First-principles data

AuZn$_2$Ga$_8$ (C2/m)
functional: r²SCAN
CIELAB lightness L*: 89
CIE 1976 a* coordinate: 1
CIELAB b*: 0.00
CIELAB chroma C*: 1